Simulation summary

V5CN4 [P-6m2] / r²SCAN / formation energy per atom -1.12 eV/atom
LaSm2Th4N7 [P63/mmc, hexagonal] / r²SCAN / formation energy per atom -1.68 eV/atom
TiZn2Al [P4/mmm, tetragonal] / r²SCAN / formation energy per atom -0.36 eV/atom
TeS [P3221, trigonal] / r2SCAN+D4 / formation energy per atom 0.05 eV/atom
Ca2CuNi2V3O12 [P21/c, monoclinic] / r2SCAN+U / formation energy per atom -2.30 eV/atom
Ca2BeSi2O7 [P-421m] / r²SCAN / formation energy per atom -3.24 eV/atom
Cs5GeSbAs2 [Pnma, orthorhombic] / HSE06 / formation energy per atom -0.45 eV/atom
CsZn2AlTe4 [P2/c] / HSEsol / formation energy per atom -0.73 eV/atom
AgO [Pm-3n, cubic] / r²SCAN / formation energy per atom -0.12 eV/atom; vs measured: Ag2O2 (P21/c): formation enthalpy = -5.8 kcal/mol (298 K)
KPbO3 [Pm-3m, cubic] / r2SCAN+rVV10 / formation energy per atom -0.95 eV/atom
CuGa3As2Se2 [P-4m2, tetragonal] / r²SCAN / formation energy per atom -0.51 eV/atom
AgCdGa6Te10 [C2, monoclinic] / r2SCAN+rVV10 / formation energy per atom -0.37 eV/atom
Ac4SbS3 [C2/m] / r²SCAN / formation energy per atom -2.07 eV/atom
Sc2Pt2BiSb [P-4m2, tetragonal] / HSE06 / formation energy per atom -1.25 eV/atom
MgBe4Se5 [I-4, tetragonal] / r2SCAN+rVV10 / formation energy per atom -1.01 eV/atom
Co2Si [Pnma] / r²SCAN / formation energy per atom -0.32 eV/atom; vs measured: formation enthalpy = -115 kJ/mol, or -0.399 eV/atom (298 K)
SrCd3O4 [Cmmm] / HSE06 / formation energy per atom -1.45 eV/atom
HgCdTe2 [I-42d, tetragonal] / r²SCAN / formation energy per atom -0.38 eV/atom
Cu2CdO4 [I41/amd, tetragonal] / r2SCAN+U / formation energy per atom -0.78 eV/atom
Ba3GaN3HF [Cc, monoclinic] / r²SCAN / formation energy per atom -1.28 eV/atom
Al2W3(PO4)2S6 [P321, trigonal] / r2SCAN+rVV10 / formation energy per atom -2.01 eV/atom
AsTe2 [P-3m1, trigonal] / r2SCAN+rVV10 / formation energy per atom 0.02 eV/atom
PbCuScS3 [Cmcm, orthorhombic] / r²SCAN / formation energy per atom -1.22 eV/atom
GeSiO4 [Cmmm, orthorhombic] / r²SCAN / formation energy per atom -2.33 eV/atom
Ta2Ru4ZnSn [Fd-3m, cubic] / HSE06 / formation energy per atom -0.66 eV/atom
LiPdH2 [P4/mmm, tetragonal], spin-paired calculation / r²SCAN / formation energy per atom -0.38 eV/atom
Cs2BiSb [P212121, orthorhombic] / r2SCAN+rVV10 / formation energy per atom -0.58 eV/atom
MgAl2SnS5 [P-3m1, trigonal] / r2SCAN+rVV10 / formation energy per atom -1.15 eV/atom
Ti2Ni2Sn [P4/mbm, tetragonal] / r²SCAN / formation energy per atom -0.47 eV/atom
Sc5Pt2Au3Sn3Sb2 [Imm2, orthorhombic] / HSE06 / formation energy per atom -1.04 eV/atom
CuAl [Pm-3m] / r2SCAN+rVV10 / formation energy per atom -0.16 eV/atom; vs measured: CuAl (C2/m): formation enthalpy = -0.212 eV/atom (298 K)
Mg2GeO4 [Fd-3m, cubic] / r²SCAN / formation energy per atom -2.57 eV/atom